Calculations on cesium silver tantalum sulfide (Cs2AgTaS4) in Fddd (+2% uniaxial strain along [001]) with PBEsol yield a strain-induced change in total energy of 0.565 meV atom⁻¹ and a uniaxial normal stress (compression negative) of 0.350 GPa.

Calculations on indium gallium arsenide (InGa5As6) in P3m1 (-3% uniaxial strain along [0001]) with GFN1-xTB (tight binding) yield a strain-induced change in total energy of 7.358 meV atom⁻¹ and a uniaxial normal stress (compression negative) of -3.161 GPa.

Calculations on InGaSb2 in P3m1 (-3.6% biaxial strain in the (10-10) plane, other dimensions held) with LDA yield a strain-induced change in total energy of 33.03 meV atom⁻¹ and an average in-plane stress (tensile positive) of -5.157 GPa.

Calculations on a sheet of W2MoS3Se3 (+1.2% uniaxial strain in its plane, at right angles to a shortest lattice vector) with PBEsol yield a strain-induced change in total energy of 1.510 meV atom⁻¹ and a uniaxial stress (tension positive) of 1.515 N/m.

With MACE-MPA-0 (machine-learned potential), we obtain for rubidium lanthanum manganese arsenide (RbLaMn4As4) in C2/m (+6.75% shear strain between [010] and [001]) a strain-induced change in total energy of 11.60 meV atom⁻¹ and a shearing stress of 2.795 GPa.

With PBEsol, we obtain for O6 Pb2 S1 Se1 in Pm (+2% biaxial strain in the (010) plane) a strain-induced change in total energy of 3.507 meV atom⁻¹ and an average in-plane stress (tensile positive) of 1.870 GPa.

Calculations on cubic perovskite SrNbO3 in Pm-3m (-1.5% uniaxial strain along [110]) with PET-OMAD-S (machine-learned potential) yield a strain-induced change in total energy of 1.561 meV atom⁻¹ and a uniaxial normal stress (compression negative) of -2.551 GPa.

Calculations on monoclinic Ag2CO3 (+1.5% biaxial strain in the (100) plane) with PET-OMAD-S+D3(BJ) (machine-learned potential) yield a strain-induced change in total energy of 2.441 meV atom⁻¹ and an average in-plane stress (tensile positive) of 2.254 GPa.

Calculations on Hg4 S5 Se3 Zn4 in Cm (+1% uniaxial strain along [100]) with MACE-MPA-0 (machine-learned potential) yield a strain-induced change in total energy of 0.459 meV atom⁻¹ and a uniaxial normal stress (compression negative) of 0.597 GPa.

Calculations on titanium niobium vanadium nitride (TiNbVN3) in Imm2 (+1.5% biaxial strain in the (100) plane) with MACE-MPA-0 (machine-learned potential) yield a strain-induced change in total energy of 5.402 meV atom⁻¹ and an average in-plane stress (tensile positive) of 5.852 GPa.

With CHGNet 0.3.0 (machine-learned potential), we obtain for nickel sulfide (NiS) in Fm-3m (+0.5% biaxial strain in the (001) plane) a strain-induced change in total energy of 1.438 meV atom⁻¹ and an average in-plane stress (tensile positive) of 2.949 GPa.

Calculations on hafnium titanium nitride (Hf2TiN3) in Immm (+1.5% biaxial strain in the (010) plane) with PET-MAD-S 1.6 (machine-learned potential) yield a strain-induced change in total energy of 8.272 meV atom⁻¹ and an average in-plane stress (tensile positive) of 7.626 GPa.

Calculations on Hg5 S3 Se1 Te1 in R3m (-1.5% biaxial strain in the (0001) plane) with Stillinger-Weber (force field) yield a strain-induced change in total energy of 3.411 meV atom⁻¹ and an average in-plane stress (tensile positive) of -1.366 GPa.

Calculations on the V-Pt-Ni compound VPtNi in Pmmm (+1.5% biaxial strain in the (001) plane) with MACE-MPA-0 (machine-learned potential) yield a strain-induced change in total energy of 8.202 meV atom⁻¹ and an average in-plane stress (tensile positive) of 6.466 GPa.

With r2SCAN+D3(BJ), we obtain for delafossite ScCuO2 in R-3m (+2.25% shear strain between [11-20] and [1-100]) a strain-induced change in total energy of 1.535 meV atom⁻¹ and a shearing stress of 1.740 GPa.

With r2SCAN, we obtain for ordered Ba0.5Ca0.5F2 in P4/mmm (+3% biaxial strain in the (001) plane) a strain-induced change in total energy of 9.690 meV atom⁻¹ and an average in-plane stress (tensile positive) of 3.441 GPa.

Calculations on ordered Zr0.5Ti0.5Sn in Pmn21 (-2.25% biaxial strain in the (010) plane, other dimensions held) with r2SCAN yield a strain-induced change in total energy of 16.72 meV atom⁻¹ and an average in-plane stress (tensile positive) of -5.834 GPa.

Calculations on diopside (CaMgSi2O6) in C2/c (-1% biaxial strain in the (001) plane) with PBEsol yield a strain-induced change in total energy of 1.880 meV atom⁻¹ and an average in-plane stress (tensile positive) of -2.420 GPa.

Calculations on a two-dimensional (2D) nanosheet of Cd1 Ge1 I6 (+1.6% biaxial strain in its plane) with PBE yield a strain-induced change in total energy of 1.232 meV atom⁻¹ and a mean normal membrane stress (tension positive) of 0.289 N/m.

With PET-OMat-S+D3(BJ) (machine-learned potential), we obtain for ordered CdSe0.25Te0.75 in Pmm2 (-1.5% biaxial strain in the (100) plane) a strain-induced change in total energy of 2.836 meV atom⁻¹ and an average in-plane stress (tensile positive) of -0.930 GPa.

Calculations on ilmenite-type ZnSnO3 in R-3 (+2% biaxial strain in the (0001) plane) with rigid-ion Morse (force field) yield a strain-induced change in total energy of 9.476 meV atom⁻¹ and an average in-plane stress (tensile positive) of 6.597 GPa.

With PBEsol, we obtain for Ge1 Pb1 Sn2 in P3m1 (-3% uniaxial strain along [0001], other dimensions held) (remark: doubtful) a strain-induced change in total energy of 8.724 meV atom⁻¹.

With MACE-MPA-0 (machine-learned potential), we obtain for hafnium niobium titanium oxide (HfNb2TiO8) in Cmm2 (+1.5% uniaxial strain along [001]) a strain-induced change in total energy of 1.568 meV atom⁻¹ and a uniaxial normal stress (compression negative) of 2.841 GPa.

Calculations on Mo2 Se7 Te1 W2 in Pm (-2% biaxial strain in the (001) plane) with PET-OMAD-S+D3(BJ) (machine-learned potential) yield a strain-induced change in total energy of 11.62 meV atom⁻¹ and an average in-plane stress (tensile positive) of -4.915 GPa.

With PBE+D3(BJ), we obtain for Bi2 Sb1 Te3 in P3m1 (-2% biaxial strain in the (0001) plane) a strain-induced change in total energy of 5.585 meV atom⁻¹ and an average in-plane stress (tensile positive) of -1.392 GPa.

Calculations on cadmium magnesium gallium oxide (CdMgGa4O8) in F-43m (+2% biaxial strain in the (001) plane, other dimensions held) with GFN1-xTB (tight binding) yield a strain-induced change in total energy of 5.392 meV atom⁻¹ and an average in-plane stress (tensile positive) of 3.559 GPa.

With MACE-MPA-0 (machine-learned potential), we obtain for titanium cobalt nickel silicide (Ti2CoNi3Si6) in Amm2 (+3% uniaxial strain along [001]) (remark: doubtful: it relaxed to a cell whose proportions differ from the given one's by over 8%) a strain-induced change in total energy of 4.834 meV atom⁻¹ and a uniaxial normal stress (compression negative) of 3.833 GPa.

Calculations on scandium indium aluminum nitride (Sc4In2AlN7) in R3m (-1.5% uniaxial strain along [0001]) with PET-OMat-S (machine-learned potential) yield a strain-induced change in total energy of 2.786 meV atom⁻¹ and a uniaxial normal stress (compression negative) of -5.099 GPa.

Calculations on ordered Hf0.25Ti0.75O2 in P2/m (-2.4% biaxial strain in the (001) plane) with PBE yield a strain-induced change in total energy of 12.69 meV atom⁻¹ and an average in-plane stress (tensile positive) of -7.450 GPa.

Calculations on ordered In0.75Ga0.25Se in P3m1 (+2% uniaxial strain along [11-20], other dimensions held) with PBE+D3(BJ) yield a strain-induced change in total energy of 2.201 meV atom⁻¹ and a uniaxial normal stress (compression negative) of 1.275 GPa.

Calculations on ordered Sn0.5Si0.5O2 in Pmn21 (+2.4% biaxial strain in the (001) plane) with PET-MAD-S 1.6 (machine-learned potential) yield a strain-induced change in total energy of 14.23 meV atom⁻¹ and an average in-plane stress (tensile positive) of 9.501 GPa.

With PET-MAD-S 1.6 (machine-learned potential), we obtain for Ge1 O2 in I-4m2 (+1% biaxial strain in the (100) plane) a strain-induced change in total energy of 0.679 meV atom⁻¹ and an average in-plane stress (tensile positive) of 0.429 GPa.